Simulation summary

We ran r²SCAN+rVV10 on the etch step (*Si)SiF3 + H2O(g) → *SiH + SiF3(OH)(g) (H2O breaking the last Si-Si back bond; once the site has reacted with 2 HF) on H-terminated Si(111) with one H per top-layer Si atom (1.15 nm² cell) and found that its length of the newly formed Si-H bond in the product is 1.47 Å.